Relaxed structures from a DFT study of an O vacancy near the interface of SiO2 on the polar faces of Al0.25Ga0.75N

They can include metastable forms and reference structures, such as a clean host or a free molecule. Learned potentials proposed many of the starting structures, and made any amorphous part.

A periodic cell (Al20Ga59H6N75O72Si33, charge +2), relaxed in HSE06:
265
Lattice="11.4786 0 0 -0.4415 11.4701 0 0.8757 -0.6175 24.9292" pbc="T T T"
N 8.488 7.155 0.468
N 9.434 4.106 0.637
N 4.624 11.02 0.605
N 1.887 0.256 0.673
N 6.254 4.878 0.748
N 3.295 5.697 0.736
N 0.175 6.397 0.723
N 5.4 7.917 0.671
N 2.316 8.732 0.72
N 10.439 1.074 0.844
N 1.072 3.322 0.792
N 10.789 9.505 0.835
N 7.256 1.871 0.855
N 7.787 10.29 0.865
N 4.145 2.629 0.953
Ga 8.059 5.364 1.248
Ga 3.756 0.792 1.343
Ga 11.175 4.632 1.336
Ga 10.295 7.656 1.261
Ga 7.231 8.473 1.331
Ga 6.801 0.066 1.378
Al 0.658 1.574 1.397
Ga 9.053 2.35 1.383
Ga 2.815 3.915 1.436
Al 5.035 6.144 1.399
Ga 1.899 6.926 1.431
Ga 4.135 9.278 1.35
Al 1.049 9.981 1.399
Al 9.509 10.798 1.427
Ga 5.932 3.136 1.491
N 8.061 5.411 3.222
N 10.288 7.683 3.219
N 6.785 0.06 3.306
N 3.725 0.81 3.279
N 0.667 1.591 3.253
N 9.012 2.36 3.309
N 11.193 4.644 3.266
N 5.02 6.192 3.282
N 1.978 6.961 3.344
N 7.17 8.448 3.259
N 4.131 9.196 3.286
N 1.109 9.955 3.257
N 9.466 10.762 3.287
N 5.931 3.173 3.396
N 2.829 3.964 3.35
Ga 1.962 0.299 3.925
Ga 10.358 1.086 3.925
Ga 1.05 3.39 3.942
Ga 9.414 4.166 3.924
Al 6.343 4.942 3.926
Ga 0.157 6.429 3.925
Ga 8.525 7.182 3.912
Al 5.447 7.95 3.915
Al 2.398 8.723 3.945
Ga 10.778 9.464 3.902
Ga 7.677 10.247 3.927
Ga 7.24 1.847 3.969
Ga 4.146 2.623 3.953
Al 3.287 5.703 3.955
Ga 4.594 10.999 3.962
N 1.951 0.319 5.839
N 10.343 1.087 5.845
N 6.345 4.949 5.809
N 3.255 5.723 5.832
N 8.539 7.219 5.848
N 5.434 7.998 5.8
N 2.418 8.714 5.84
N 10.785 9.484 5.825
N 7.216 1.817 5.891
N 4.131 2.621 5.876
N 1.009 3.412 5.86
N 9.46 4.185 5.856
N 0.193 6.42 5.867
N 7.642 10.284 5.867
N 4.613 10.988 5.898
Al 1.943 6.95 6.446
Al 6.788 0.067 6.493
Ga 3.714 0.821 6.501
Ga 0.628 1.602 6.495
Ga 9.004 2.372 6.465
Ga 5.917 3.164 6.493
Ga 2.793 3.928 6.469
Al 11.197 4.663 6.469
Ga 8.098 5.435 6.526
Ga 5.034 6.217 6.528
Ga 10.313 7.717 6.489
Ga 7.195 8.483 6.518
Al 4.162 9.229 6.478
Ga 1.066 10.008 6.484
Ga 9.447 10.761 6.466
N 11.196 4.647 8.342
N 1.943 6.939 8.332
N 6.78 0.091 8.376
N 3.683 0.87 8.436
N 0.66 1.565 8.421
N 8.997 2.37 8.373
N 5.88 3.213 8.434
N 2.817 3.901 8.389
N 10.293 7.754 8.419
N 4.196 9.214 8.375
N 1.08 10.078 8.429
N 9.456 10.754 8.388
N 8.054 5.426 8.466
N 5.077 6.228 8.501
N 7.153 8.465 8.466
Al 4.128 2.665 8.938
Ga 2.395 8.739 8.924
Ga 10.322 1.086 8.991
Ga 7.226 1.895 9.022
Ga 9.431 4.151 9.037
Ga 3.291 5.666 9.043
Ga 0.133 6.442 8.958
Ga 7.677 10.267 9.013
Ga 4.579 11.028 9.025
Al 1.964 0.355 9.058
Ga 1.042 3.377 9.058
Al 6.339 4.938 9.142
Ga 8.531 7.222 9.12
Ga 10.791 9.523 9.099
Al 5.442 7.99 9.165
N 4.091 2.724 10.764
N 2.373 8.672 10.847
N 10.31 1.11 10.886
N 9.443 4.104 10.944
N 0.17 6.477 10.875
N 7.712 10.284 10.921
N 1.995 0.383 10.996
N 7.268 1.909 10.959
N 0.996 3.308 10.995
N 3.219 5.713 11.014
N 8.552 7.235 11.05
N 4.543 11.022 10.999
N 6.332 4.932 11.09
N 5.361 8.069 11.148
N 10.843 9.575 11.085
Al 1.891 6.941 11.189
Ga 6.806 0.108 11.504
Ga 3.804 0.995 11.466
Al 0.557 1.537 11.57
Al 9.03 2.365 11.554
Ga 5.835 3.089 11.557
Ga 11.204 4.67 11.558
Al 3.959 9.33 11.633
Ga 1.197 10.042 11.577
Ga 9.448 10.827 11.562
Ga 2.76 3.885 11.653
Ga 8.172 5.405 11.684
Ga 7.238 8.534 11.69
Ga 4.986 6.204 11.809
Ga 10.347 7.732 11.751
O 5.102 2.072 13.008
O 2.686 9.772 13.058
O 11.716 0.972 13.189
O 9.309 2.151 13.245
H 2.796 3.786 13.176
O 6.919 -0.115 13.267
O 11.365 5.182 13.285
H 10.556 7.857 13.268
O 8.686 5.303 13.407
O 7.574 8.907 13.453
O 4.973 5.986 13.631
O 9.087 11.06 13.709
Si 10.296 1.108 13.957
Si 7.516 10.404 14.018
Si 10.069 5.288 14.225
O 3.334 7.72 14.521
Si 5.215 2.395 14.601
Si 3.01 9.287 14.617
O 6.359 3.559 14.76
Si 4.121 6.359 14.945
O 4.347 10.12 14.903
O 3.728 2.764 15.125
O 10.078 6.599 15.224
O 10.146 4.051 15.255
O 2.954 5.262 15.264
O 5.7 1.124 15.437
O 10.6 1.49 15.495
O 6.921 10.494 15.53
O 1.128 3.25 15.716
O 1.82 9.439 15.697
Si 5.392 11.03 15.737
Si 2.664 3.764 15.818
O 7.723 5.706 15.944
Si 11.034 2.978 16.032
Si 7.088 4.187 16.07
O 4.973 6.623 16.342
Si 8.954 6.742 16.355
O 8.093 3.114 16.738
O 8.741 8.345 16.678
O 10.955 9.817 16.665
Si 0.944 9.223 17.049
O 5.878 4.329 17.148
O 4.891 10.856 17.243
O 2.969 3.756 17.39
Si 9.54 9.542 17.437
O 10.562 3.069 17.599
O 0.788 7.69 17.642
Si 5.491 5.804 17.675
O 8.528 10.784 17.699
O 9.403 6.209 17.82
Si 8.999 3.027 18.082
O 1.723 10.005 18.268
O 6.806 6.317 18.526
Si 3.023 4.614 18.727
O 4.268 5.653 18.723
Si 5.266 -0.255 18.788
O 8.746 1.652 18.876
O 1.666 5.47 18.925
Si 8.311 5.812 18.947
O 10.14 9.272 18.942
Si 8.364 0.103 18.997
O 4.313 1.037 19.11
O 8.504 4.207 19.104
Si 1.137 6.978 19.081
O 6.783 -0.024 19.256
Si 2.598 9.458 19.534
O 4.139 9.9 19.462
O 2.351 7.878 19.7
O 3.196 3.484 19.864
Si 3.614 1.987 20.222
O 11.406 6.893 20.18
O 8.74 6.581 20.309
O 8.615 10.911 20.315
Si 9.954 10.033 20.357
O 11.547 -0.363 20.836
O 2.241 1.264 20.77
O 2.039 10.115 20.918
Si 10.06 7.183 21.013
Si 1.582 -0.098 21.263
O 9.939 8.767 21.349
O 4.686 2.163 21.417
O 5.81 -0.159 22.158
O 10.038 6.525 22.541
Si 5.314 1.288 22.584
O 1.612 -0.032 23.005
O 5.934 8.629 23.093
O 11.467 4.383 23.245
O 5.444 4.57 23.228
O 10.531 1.93 23.264
O 1.796 7.321 23.326
O 8.817 4.012 23.352
O 2.755 4.654 23.356
O 7.344 6.25 23.393
O 6.398 2.089 23.47
O 3.154 9.605 23.466
Ga 5.985 10.369 23.543
O 8.175 -0.584 23.601
O 4.003 0.85 23.572
O 4.4 6.848 23.626
O 8.537 8.314 23.593
O 10.294 10.236 23.638
Ga 7.037 3.83 23.737
Ga 1.217 5.589 23.702
Si 8.916 6.75 23.672
Ga 11.3 0.452 23.847
Si 10.28 3.45 23.751
Si 6.134 7.277 23.848
Si 3.025 -0.379 23.875
Si 4.149 5.124 23.899
Si 3.085 8.027 23.91
Si 8.809 9.816 24.04
H 2.018 2.788 24.704
H 11.617 8.96 24.745
H 8.061 1.226 24.764
H 5.134 2.054 24.873

A periodic cell (Al20Ga59H6N75O72Si33, charge +1, net moment 1 μB), relaxed in HSE06:
265
Lattice="11.4786 0 0 -0.4415 11.4701 0 0.8757 -0.6175 24.9292" pbc="T T T"
N 8.468 7.177 0.47
N 4.611 11.02 0.624
N 9.403 4.124 0.659
N 6.229 4.886 0.741
N 3.27 5.704 0.742
N 0.149 6.397 0.734
N 5.378 7.92 0.674
N 2.289 8.731 0.738
N 1.907 0.257 0.798
N 1.051 3.323 0.813
N 10.778 9.52 0.848
N 10.406 1.088 0.881
N 7.231 1.882 0.859
N 7.765 10.301 0.866
N 4.144 2.646 0.972
Ga 8.033 5.381 1.239
Ga 3.74 0.8 1.349
Ga 11.152 4.63 1.34
Ga 10.277 7.673 1.256
Ga 7.209 8.491 1.323
Ga 4.109 9.283 1.348
Ga 6.784 0.072 1.374
Al 0.634 1.563 1.411
Ga 9.037 2.349 1.376
Ga 2.795 3.917 1.435
Al 5.012 6.151 1.393
Ga 1.875 6.932 1.432
Al 1.039 9.992 1.428
Al 9.49 10.819 1.417
Ga 5.921 3.151 1.496
N 8.038 5.422 3.224
N 10.27 7.689 3.223
N 6.769 0.067 3.312
N 3.72 0.82 3.303
N 0.648 1.599 3.279
N 8.987 2.369 3.319
N 11.174 4.649 3.276
N 5.001 6.197 3.284
N 7.149 8.456 3.259
N 4.112 9.2 3.294
N 1.091 9.951 3.289
N 9.446 10.764 3.292
N 5.917 3.183 3.405
N 2.812 3.968 3.357
N 1.959 6.962 3.352
Ga 1.951 0.306 3.923
Ga 10.337 1.092 3.915
Ga 1.033 3.393 3.942
Ga 9.391 4.173 3.917
Al 6.325 4.95 3.924
Ga 0.138 6.434 3.921
Ga 8.506 7.191 3.904
Al 5.428 7.956 3.91
Ga 10.758 9.47 3.902
Ga 7.66 10.254 3.92
Ga 7.223 1.853 3.968
Ga 4.132 2.628 3.954
Al 3.269 5.706 3.953
Al 2.382 8.724 3.95
Ga 4.58 11.005 3.962
N 1.939 0.321 5.847
N 10.325 1.09 5.846
N 6.329 4.953 5.812
N 3.24 5.726 5.836
N 8.521 7.224 5.847
N 5.418 8 5.801
N 2.405 8.714 5.849
N 10.768 9.488 5.83
N 7.197 1.82 5.896
N 4.118 2.626 5.885
N 0.995 3.417 5.867
N 9.442 4.191 5.858
N 0.177 6.424 5.871
N 7.625 10.288 5.87
N 4.6 10.989 5.905
Al 1.928 6.952 6.444
Al 6.772 0.07 6.492
Ga 3.701 0.824 6.499
Ga 0.613 1.602 6.486
Ga 8.988 2.375 6.455
Ga 5.902 3.168 6.491
Ga 2.779 3.93 6.467
Al 11.181 4.666 6.462
Ga 8.082 5.439 6.52
Ga 5.018 6.221 6.525
Ga 10.296 7.721 6.482
Ga 7.179 8.488 6.51
Al 4.147 9.232 6.476
Ga 1.051 10.01 6.479
Ga 9.43 10.765 6.459
N 11.184 4.647 8.338
N 1.931 6.941 8.335
N 6.765 0.093 8.379
N 3.673 0.87 8.441
N 0.648 1.563 8.418
N 8.983 2.369 8.368
N 5.868 3.215 8.437
N 2.808 3.902 8.392
N 10.278 7.756 8.415
N 4.181 9.216 8.377
N 1.067 10.076 8.429
N 9.443 10.754 8.386
N 8.039 5.427 8.465
N 5.064 6.23 8.503
N 7.138 8.467 8.464
Al 4.118 2.664 8.94
Ga 0.117 6.444 8.945
Ga 2.382 8.742 8.925
Ga 10.31 1.087 8.98
Ga 7.213 1.897 9.018
Ga 1.032 3.375 9.045
Ga 9.418 4.149 9.023
Ga 3.278 5.666 9.04
Ga 7.664 10.269 9.005
Ga 4.566 11.027 9.029
Al 1.953 0.353 9.053
Al 6.325 4.939 9.14
Ga 8.516 7.224 9.109
Ga 10.778 9.524 9.091
Al 5.427 7.994 9.159
N 4.085 2.72 10.769
N 10.302 1.108 10.877
N 9.434 4.098 10.931
N 0.155 6.478 10.86
N 2.361 8.673 10.853
N 7.7 10.285 10.914
N 1.988 0.376 10.993
N 7.259 1.91 10.958
N 0.991 3.302 10.983
N 3.205 5.713 11.016
N 8.537 7.235 11.04
N 4.531 11.018 11.012
N 6.317 4.931 11.095
N 5.346 8.075 11.14
N 10.831 9.573 11.081
Al 1.874 6.941 11.179
Ga 6.798 0.109 11.504
Ga 3.792 0.992 11.467
Al 9.024 2.36 11.548
Ga 11.198 4.666 11.528
Al 0.55 1.533 11.553
Ga 5.826 3.083 11.563
Al 3.941 9.328 11.647
Ga 1.181 10.039 11.589
Ga 9.438 10.825 11.551
Ga 2.749 3.883 11.65
Ga 8.164 5.404 11.665
Ga 10.333 7.73 11.739
Ga 7.223 8.535 11.677
Ga 4.973 6.215 11.799
O 5.101 2.047 13.018
O 2.637 9.745 13.089
O 11.723 0.954 13.17
O 9.318 2.135 13.237
H 2.797 3.773 13.172
O 6.953 -0.076 13.267
O 11.394 5.171 13.253
H 10.546 7.848 13.256
O 8.708 5.292 13.376
O 7.557 8.915 13.435
O 4.967 6.091 13.625
O 9.101 11.045 13.706
Si 10.308 1.093 13.946
Si 7.522 10.409 14.01
Si 10.095 5.268 14.186
Si 5.229 2.36 14.615
O 3.288 7.757 14.657
Si 2.995 9.332 14.672
O 6.385 3.513 14.756
O 4.371 10.143 14.828
Si 4.131 6.4 14.965
O 3.754 2.767 15.138
O 10.168 4.019 15.198
O 2.984 5.272 15.225
O 10.108 6.571 15.184
O 5.69 1.101 15.487
O 10.638 1.478 15.477
O 6.928 10.487 15.52
O 1.166 3.252 15.652
Si 5.394 10.996 15.745
Si 2.689 3.786 15.797
O 1.886 9.606 15.816
O 7.751 5.644 15.899
Si 11.081 2.975 15.985
Si 7.125 4.131 16.064
O 5.032 6.603 16.336
Si 8.951 6.71 16.284
O 8.643 8.307 16.503
O 10.907 9.71 16.62
O 8.145 3.064 16.721
Si 0.947 9.437 17.142
O 5.931 4.303 17.153
O 4.882 10.707 17.232
Si 9.466 9.441 17.329
O 2.958 3.825 17.369
O 10.639 3.103 17.55
O 8.601 10.788 17.6
Si 5.567 5.791 17.667
O 9.447 6.236 17.752
O 1.026 7.97 17.876
Si 9.085 3.016 18.049
O 1.399 10.556 18.243
O 6.89 6.306 18.507
Si 3.081 4.654 18.722
O 4.353 5.663 18.72
Si 5.369 -0.31 18.765
O 8.913 1.639 18.849
O 9.872 8.97 18.831
Si 8.468 0.103 18.915
O 1.768 5.576 18.938
Si 8.405 5.81 18.914
O 4.479 1.024 19.027
O 8.584 4.202 19.049
O 6.888 0.046 19.101
Si 1.336 7.103 19.231
O 4.426 9.837 19.558
Si 1.678 -0.371 19.773
O 3.303 3.486 19.805
O 2.601 7.83 19.934
O 2.092 1.179 19.959
Si 3.546 1.91 20.024
Si 9.924 9.888 20.171
O 8.638 10.845 20.232
O 11.194 10.872 20.234
O 8.88 6.51 20.29
O 11.558 6.965 20.278
Si 3.341 9.142 20.534
O 2.182 10.256 20.783
Si 10.147 7.178 21.035
O 9.952 8.76 21.311
O 4.305 1.937 21.451
O 5.783 -0.174 22.126
Si 5.194 1.24 22.57
O 10.066 6.544 22.571
O 5.923 8.646 23.108
O 5.435 4.65 23.229
O 1.6 0.227 23.313
O 10.396 1.905 23.347
O 6.297 2.143 23.337
O 11.446 4.346 23.259
O 1.753 7.312 23.346
O 8.784 4.046 23.368
O 2.735 4.668 23.358
O 7.341 6.29 23.384
O 3.032 9.638 23.529
O 8.131 -0.563 23.62
O 4.363 6.878 23.64
O 8.545 8.348 23.578
O 10.271 10.277 23.648
Ga 5.943 10.391 23.551
O 4.102 0.765 23.74
Ga 6.998 3.828 23.713
Ga 1.181 5.576 23.71
Si 8.91 6.786 23.67
Ga 11.366 0.482 23.828
Si 10.233 3.441 23.77
Si 6.107 7.284 23.848
Si 4.12 5.158 23.904
Si 3.03 8.057 23.918
Si 2.93 -0.318 23.961
Si 8.795 9.855 24.032
H 1.985 2.748 24.722
H 8.064 1.224 24.766
H 11.613 8.991 24.757
H 5.106 2.049 24.887

A periodic cell (Al20Ga59H6N75O72Si33), relaxed in HSE06:
265
Lattice="11.4786 0 0 -0.4415 11.4701 0 0.8757 -0.6175 24.9292" pbc="T T T"
N 8.483 7.22 0.467
N 4.646 11.073 0.648
N 9.434 4.176 0.662
N 6.254 4.927 0.747
N 3.303 5.757 0.719
N 0.187 6.472 0.696
N 5.402 7.971 0.66
N 1.924 0.312 0.814
N 1.076 3.375 0.815
N 10.428 1.132 0.885
N 7.26 1.929 0.869
N 2.353 8.793 0.947
N 10.803 9.573 0.85
N 7.795 10.345 0.865
N 4.165 2.691 0.987
Ga 8.056 5.428 1.236
Ga 10.314 7.729 1.24
Ga 11.191 4.707 1.314
Ga 7.217 8.535 1.315
Ga 6.81 0.115 1.384
Ga 3.756 0.837 1.358
Al 0.661 1.61 1.415
Ga 9.067 2.4 1.377
Ga 2.822 3.984 1.423
Al 5.03 6.207 1.381
Ga 1.928 7.052 1.396
Ga 4.085 9.314 1.351
Al 1.106 10 1.415
Al 9.521 10.858 1.423
Ga 5.942 3.193 1.502
N 8.058 5.461 3.227
N 10.292 7.73 3.219
N 6.796 0.113 3.325
N 3.74 0.859 3.317
N 0.663 1.649 3.288
N 9.009 2.412 3.325
N 11.192 4.697 3.264
N 5.022 6.238 3.283
N 7.175 8.494 3.26
N 4.171 9.251 3.34
N 1.083 10.02 3.319
N 9.459 10.806 3.3
N 5.937 3.221 3.414
N 2.835 4.006 3.356
N 1.974 6.973 3.372
Ga 1.963 0.345 3.924
Ga 10.357 1.132 3.913
Ga 4.147 2.664 3.949
Ga 1.052 3.443 3.93
Ga 9.416 4.216 3.907
Al 6.342 4.992 3.918
Al 3.283 5.747 3.948
Ga 0.169 6.477 3.91
Ga 8.532 7.231 3.893
Al 5.453 7.998 3.913
Al 2.402 8.763 3.881
Ga 10.781 9.513 3.9
Ga 7.678 10.29 3.918
Ga 7.245 1.894 3.968
Ga 4.603 11.04 3.966
N 6.346 4.981 5.814
N 3.26 5.753 5.843
N 8.537 7.253 5.848
N 5.442 8.024 5.813
N 2.418 8.746 5.833
N 10.776 9.517 5.84
N 1.953 0.359 5.857
N 10.339 1.121 5.853
N 7.214 1.851 5.903
N 4.133 2.659 5.889
N 1.009 3.451 5.866
N 9.459 4.221 5.859
N 0.187 6.454 5.876
N 7.638 10.317 5.877
N 4.617 11.027 5.92
Al 1.942 6.988 6.42
Al 6.785 0.099 6.492
Ga 3.715 0.855 6.496
Ga 0.628 1.636 6.481
Ga 9.003 2.406 6.451
Ga 5.916 3.196 6.485
Ga 2.794 3.96 6.461
Al 11.196 4.698 6.456
Ga 8.098 5.469 6.512
Ga 5.035 6.248 6.518
Ga 10.311 7.748 6.475
Ga 7.196 8.515 6.508
Al 4.157 9.26 6.454
Ga 1.07 10.037 6.456
Ga 9.443 10.794 6.456
N 11.193 4.666 8.34
N 1.939 6.963 8.331
N 6.776 0.114 8.386
N 3.683 0.892 8.446
N 0.656 1.585 8.422
N 8.99 2.39 8.371
N 5.877 3.233 8.441
N 2.816 3.92 8.394
N 10.285 7.774 8.419
N 4.193 9.236 8.37
N 1.075 10.101 8.425
N 9.448 10.776 8.391
N 8.047 5.447 8.467
N 5.075 6.248 8.505
N 7.149 8.486 8.471
Al 4.127 2.682 8.939
Ga 0.127 6.463 8.936
Ga 2.393 8.767 8.904
Al 1.964 0.375 9.049
Ga 10.319 1.109 8.975
Ga 7.22 1.916 9.017
Ga 1.04 3.394 9.042
Ga 9.425 4.169 9.016
Ga 3.287 5.686 9.024
Ga 7.67 10.288 9.004
Ga 4.572 11.045 9.021
Al 6.331 4.955 9.136
Ga 8.524 7.242 9.109
Ga 10.789 9.543 9.075
Al 5.434 8.012 9.15
N 4.09 2.732 10.772
N 2.366 8.692 10.84
N 10.303 1.12 10.876
N 9.436 4.107 10.926
N 0.162 6.487 10.864
N 7.7 10.293 10.921
N 1.995 0.392 11.003
N 7.258 1.916 10.967
N 0.993 3.312 10.987
N 3.209 5.726 11.007
N 8.541 7.241 11.048
N 4.535 11.024 11.009
N 6.316 4.933 11.097
N 5.349 8.079 11.142
N 10.834 9.581 11.076
Al 1.884 6.958 11.151
Ga 6.796 0.114 11.51
Ga 3.808 1.003 11.491
Al 9.024 2.371 11.545
Ga 11.199 4.676 11.523
Ga 9.439 10.832 11.532
Al 0.55 1.54 11.559
Ga 5.824 3.082 11.563
Ga 2.753 3.897 11.638
Al 3.946 9.334 11.641
Ga 1.183 10.05 11.562
Ga 8.16 5.406 11.656
Ga 10.34 7.739 11.736
Ga 7.223 8.541 11.678
Ga 4.972 6.218 11.796
O 5.063 1.966 13.01
O 2.669 9.717 13.099
O 11.7 0.947 13.173
O 9.301 2.13 13.236
H 2.808 3.797 13.16
O 6.921 -0.077 13.281
O 11.347 5.144 13.264
H 10.544 7.849 13.256
O 8.657 5.234 13.379
O 7.518 8.912 13.447
O 4.947 6.057 13.627
O 9.066 11.037 13.722
Si 10.28 1.075 13.943
Si 7.484 10.405 14.025
Si 10.044 5.228 14.188
Si 5.169 2.247 14.619
O 3.219 7.675 14.658
Si 2.964 9.257 14.676
O 6.329 3.398 14.771
O 4.352 10.018 14.924
Si 4.094 6.337 14.962
O 3.681 2.671 15.094
O 10.126 3.997 15.226
O 2.962 5.193 15.217
O 10.034 6.539 15.176
O 5.572 0.995 15.542
O 10.595 1.446 15.481
O 6.893 10.465 15.542
O 1.113 3.213 15.666
Si 2.652 3.708 15.778
O 1.817 9.536 15.785
Si 5.348 10.899 15.838
O 7.687 5.572 15.89
Si 11.029 2.937 16.002
Si 7.071 4.054 16.063
O 4.98 6.537 16.347
Si 8.88 6.65 16.28
O 8.569 8.245 16.517
O 10.843 9.652 16.62
O 8.098 2.998 16.724
Si 0.89 9.362 17.119
O 5.882 4.231 17.152
O 2.963 3.718 17.341
Si 9.404 9.377 17.335
O 4.881 10.558 17.337
O 10.581 3.035 17.569
O 8.543 10.724 17.627
Si 5.515 5.715 17.673
O 9.386 6.161 17.739
O 0.958 7.882 17.831
Si 9.025 2.947 18.062
O 1.376 10.471 18.218
O 6.837 6.236 18.512
Si 3.038 4.544 18.699
O 4.304 5.562 18.725
O 9.817 8.898 18.83
O 8.823 1.571 18.859
O 1.708 5.46 18.862
Si 8.358 5.748 18.918
Si 4.896 10.985 18.89
Si 8.42 0.024 18.957
O 4.444 0.854 19.101
O 8.53 4.14 19.057
O 6.853 -0.093 19.196
Si 1.286 6.99 19.167
Si 1.649 -0.472 19.756
O 3.243 3.368 19.772
O 2.591 7.689 19.821
O 4.415 9.678 19.754
O 2.089 1.058 20.01
Si 3.533 1.809 20.061
O 11.524 6.87 20.231
Si 9.902 9.826 20.165
O 11.149 10.833 20.17
O 8.85 6.464 20.277
O 8.62 10.78 20.262
Si 3.236 8.946 20.606
O 2.077 10.073 20.757
Si 10.132 7.114 21.023
O 9.987 8.701 21.297
O 4.325 1.936 21.456
O 5.781 -0.166 22.155
Si 5.216 1.258 22.596
O 10.037 6.522 22.56
Si 3.138 8.196 22.869
O 1.805 7.331 23.076
O 5.93 8.708 23.087
O 5.443 4.598 23.219
O 1.625 0.279 23.314
O 10.445 1.966 23.343
O 6.349 2.141 23.336
O 11.48 4.416 23.272
O 2.766 4.705 23.343
O 8.806 4.078 23.373
O 7.335 6.341 23.372
O 4.43 6.886 23.508
O 8.149 -0.523 23.622
O 8.581 8.39 23.566
O 3.019 9.691 23.555
O 10.284 10.334 23.613
Ga 5.956 10.437 23.605
Ga 7.02 3.844 23.726
Ga 1.241 5.664 23.676
Si 8.903 6.819 23.673
Ga 11.392 0.529 23.836
O 4.115 0.818 23.762
Si 10.271 3.5 23.773
Si 6.094 7.338 23.835
Si 4.156 5.205 23.878
Si 2.945 -0.28 23.983
Si 8.819 9.899 24.031
H 2.014 2.794 24.723
H 8.087 1.265 24.777
H 11.67 9.04 24.759
H 5.12 2.085 24.902
